DFT results

1. gas-phase ion-pair formation e⁻ + Nb(NtBu)Cl → Nb(NtBu)⁺ + Cl⁻ + e⁻: r2SCAN-D4//ωB97X-D3(BJ) (remark: not checked against measurements) thermochemical onset at 0 K 7.63 eV
2. the gas-phase ion-pair formation e⁻ + GaMe(NHMe) → Ga(NHMe)⁺ + CH3⁻ + e⁻: PBE0-D3(BJ)//ωB97X-D3(BJ) (remark: not checked against measurements) thermochemical onset at 0 K 8.98 eV
3. the gas-phase dissociative electron attachment e⁻ + SiBr2I → SiBrI⁻ + Br: B2GP-PLYP-D3(BJ)//ωB97X-D3(BJ) (remark: not checked against measurements) thermochemical onset at 0 K 0.67 eV
4. the gas-phase dissociative ionization e⁻ + 1-C4H8 → CH2CHCH2CH2 + H⁺ + 2 e⁻, parent molecule: 1-butene: B2GP-PLYP-D3(BJ)//ωB97X-D3(BJ) (remark: this method's mean absolute error is over its lab check's limit) thermochemical onset at 0 K 17.78 eV
5. gas-phase dissociative ionization e⁻ + SiF(OMe)2 → Si(OMe)2⁺ + F + 2 e⁻: r2SCAN-D4//ωB97X-D3(BJ) (remark: not checked against measurements) thermochemical onset at 0 K 13.05 eV
6. the gas-phase dissociative electron attachment e⁻ + CF3CH=CF2 → CF3CCF2 + H⁻, parent molecule: 1,1,3,3,3-pentafluoropropene: PBE0-D3(BJ)//ωB97X-D3(BJ) (remark: not checked against measurements) thermochemical onset at 0 K 4.31 eV
7. production of OH⁻ plus Sn(OH)₂ by dissociative attachment of a free electron to vapor-phase Sn(OH)₃: ωB97M-V//ωB97X-D3(BJ) (remark: not checked against measurements) thermochemical onset at 0 K 0.06 eV
8. the gas-phase dissociative ionization e⁻ + TiCl2I → TiClI⁺ + Cl + 2 e⁻: CCSD(T)//ωB97X-D3(BJ) (remark: not checked against measurements) thermochemical onset at 0 K 12.43 eV
9. the gas-phase dissociative electron attachment e⁻ + AlCl2(OMe) → AlCl2⁻ + OCH3: CCSD(T)//ωB97X-D3(BJ) (remark: not checked against measurements) thermochemical onset at 0 K 2.58 eV
10. dissociative ionization of gaseous NbOF₃ into NbOF₂ + F⁺ + 2 e⁻ by electron impact: CCSD(T)//ωB97X-D3(BJ) (remark: not checked against measurements; some of this molecule's thresholds have a large triples correction) thermochemical onset at 0 K 23.54 eV
11. gas-phase dissociative ionization e⁻ + Nb(OEt) → Nb⁺ + OEt + 2 e⁻: r2SCAN-D4//ωB97X-D3(BJ) (remark: not checked against measurements; an atom's spin-orbit lowering may be too small; a structure keeps a stray imaginary mode) thermochemical onset at 0 K 11.13 eV
12. gas-phase EI fragmentation W(O)H + e⁻ → [WO]⁺ + H + 2e⁻: ωB97M-V//ωB97X-D3(BJ) (remark: not checked against measurements) thermochemical onset at 0 K 10.74 eV
13. the gas-phase dissociative ionization e⁻ + ZrCl(NMe2)2 → ZrCl(NMe2) + NMe2⁺ + 2 e⁻: ωB97M-V//ωB97X-D3(BJ) (remark: not checked against measurements; a ground state's spin is unsure; the ion is taken intact, though it has a lower isomer) thermochemical onset at 0 K 12.85 eV
14. gas-phase dissociative ionization e⁻ + Mg(tBu)Cl → MgCl⁺ + tBu + 2 e⁻: PBE0-D3(BJ)//ωB97X-D3(BJ) (remark: not checked against measurements) thermochemical onset at 0 K 9.66 eV
15. gas-phase EI fragmentation HfOCl + e⁻ → [HfCl]⁺ + O + 2e⁻: B2GP-PLYP-D3(BJ)//ωB97X-D3(BJ) (remark: not checked against measurements) thermochemical onset at 0 K 14.63 eV
16. the gas-phase ion-pair formation e⁻ + SnClBr → SnBr⁺ + Cl⁻ + e⁻: PBE0-D3(BJ)//ωB97X-D3(BJ) (remark: not checked against measurements) thermochemical onset at 0 K 7.47 eV